[PET-OMat-S (machine-learned potential)] Ru5CoSi2Ge (Amm2): formation energy from the elements = -0.20 eV per atom
[MACE-MPA-0 (machine-learned potential)] LaFe4P12 (Im-3), +1% biaxial strain in the (001) plane, other dimensions held: strain energy = 3.712 meV atom⁻¹, mean in-plane normal stress in the tension-positive convention = 4.110 GPa
[PET-MAD-S 1.6 (machine-learned potential)] δ-tungsten mononitride, +1% biaxial strain in the (0001) plane: strain energy = 3.275 meV atom⁻¹, mean in-plane normal stress in the tension-positive convention = 5.002 GPa
[revPBE] orthorhombic WTiO4 (Cmmm), -2.4% biaxial strain in the (001) plane: electronic density of states near the Fermi level (within about 0.2 eV) = 0.660 states/eV per atom
[MACE-MPA-0 (machine-learned potential)] rhombohedral Hg5S4Se (R3m): B_0 = 46 GPa
[PBEsol+D3] trigonal Sn4GeSe10 (P-3m1) (remark: doubtful: it includes the strain energy of another functional's geometry): formation energy from the elements = -0.35 eV per atom
[GGA-PBEsol] tetragonal ZnCdEu2 (P4/mmm): highest spin moment of any atom = 6.562 Bohr magnetons
[PBE+D4] bismuth triselenide, nanosheet: mean in-plane stiffness (2D Young's modulus) = 62.65 N/m
[SevenNet-0 (machine-learned potential)] MgZnO2 (Cm): cell volume per atom = 12.3 Å^3/atom
[GGA-PBEsol] orthorhombic Pt2Mn5Re (Amm2), -2.4% uniaxial strain along [001], other dimensions held (remark: doubtful): strain energy = 12.07 meV atom⁻¹
[vdW-DF-cx] orthorhombic tungstic oxide (Cmcm), +2.4% biaxial strain in the (010) plane: theoretical energy band gap = 0.87 eV [experimental value: unstrained WO3 (monoclinic I (γ-WO3), P21/c): band gap = 2.71 eV (powder, quasi-cubic crystals, mixed {002}, {200}, {020} facets)]
[HSE06@PBE] InGaSSe (P-6m2), +1.5% biaxial strain in the (0001) plane, other dimensions held: theoretical E_g^dir = 1.026 eV
[GGA-PBE] trigonal MgCdSe2 (P3m1) (remark: without LO-TO splitting): highest optical phonon frequency at Γ = 261 cm⁻¹
[MACE-MPA-0 (machine-learned potential)] trigonal lanthanum lutetium oxide (P3m1), -1.2% biaxial strain in the (0001) plane: lowest Γ-point phonon frequency excluding acoustic modes (imaginary reported as negative) = 82.18 cm⁻¹
[GGA-PBE] orthorhombic Ti3HfSi4 (Pmmm): formation energy from the elements = -0.49 eV per atom
[HSE06@PBE] trigonal GeBi4Te7 (P-3m1), +1% biaxial strain in the (0001) plane, other dimensions held: theoretical E_g^dir = 0.638 eV [experimental value: unstrained GeBi4Te7 (P-3m1): band gap = 0.21 eV (electrical resistivity)]